Computed values

Formula; Space group; Functional; ΔE_mix vs. R3m ScSbSe2Te and R3m ScAsSe2Te [meV/atom]
Sc2SbAsSe4Te2; Pm; PET-OMAD-S+D3(BJ) (machine-learned potential); 2.811